First-principles data

Formula	Symmetry	System	Method	Distance from the Au atom to its nearest neighbour, As (charge -2) [Å]	Displacement of the Au atom from the lattice site (charge -2) [Å]
AlAs₄In₃	P4̄3m, cubic	Au incorporated on the In sublattice, chemically ordered alloy	DD-RSH-CAM	2.53	0.04